Simulation summary

According to HSE06, Cu2 In2 S1 Te3 in C2 (+2.4% uniaxial strain parallel to [001]) has a lattice constant a of 13.53 Å, a lattice constant b of 6.020 Å, a lattice constant c of 6.219 Å, a density of 5.678 g/cm³, a mean distance to the nearest neighbour of 2.493 Å and a shortest distance from In to its first shell of neighbours of 2.537 Å. At the LDA level, mitrofanovite Pt3Te4 shows a density of states within about 0.2 eV of the Fermi level of 0.329 states/eV per atom. At the OFR2 level, tetragonal Heusler MnRh2Sb shows a net moment of 1.1 μB/atom. According to HSE06, Mg3 Tm1 in Pm-3m (lattice parameters set to TmIn3 values) has a density of states within about 0.2 eV of the Fermi level of 0.572 states/eV per atom, a spin polarisation near the Fermi level of -0.14 % and a largest spin moment on one atom of 1.057 μB. At the r2SCAN level, Ti2WAl2 in C2/m (at 5 GPa) shows a volume of 15 Å³/atom. According to r2SCAN, SrCo2SiGe in I4mm (on the lattice of SrRh2SiGe) has a calculated band gap of 0.0 eV. At the r2SCAN level, Ag1 Ir4 Pt2 Ru1 in R-3m shows a density of states within about 0.2 eV of the Fermi level of 0.885 states/eV per atom, a spin polarisation near the Fermi level of 4.18 % and a largest spin moment on one atom of 1.712 μB. At the PBEsol level, Co1 Ir6 Ru1 in P4/mmm (pressure: 10 GPa) shows a volume of 13 Å³/atom. At the MACE-MPA-0 (machine-learned potential) level, Fe6In2N in Fm-3m shows a volume of 12 Å³/atom. At the PET-OMat-S (machine-learned potential) level, Ca1 Cl6 Rb1 Sb1 in P312 shows an energy of formation of -1.8 eV/atom. At the HSE06 level, Al1 O6 Pb2 Ta1 in Fm-3m shows a volume of 12 Å³/atom. At the MACE-MPA-0 (machine-learned potential) level, Ni3 Pt1 Si2 in P-6m2 shows an elastic constant C11 of 190.7 GPa, an elastic constant C12 of 325.0 GPa, an elastic constant C13 of 131.8 GPa, an elastic constant C33 of 279.9 GPa and an elastic constant C44 of 18.63 GPa. At the r2SCAN level, Nb4 Ta1 in C2/m shows a mean distance from the Ta site to its 14 nearest neighbours of 3.044 Å. According to HSE06, Mg2 Pb2 S1 Se3 in P3m1 has a calculated smallest direct gap of 2.297 eV. At the PET-OMat-S (machine-learned potential) level, Cr5 Cs1 Se8 in C2/m (pressure: 0.5 GPa) shows a volume of 22 Å³/atom. According to HISS, Ag1 Al3 Ni1 Pt1 Zr3 in P-6 has a density of states within about 0.2 eV of the Fermi level of 0.379 states/eV per atom.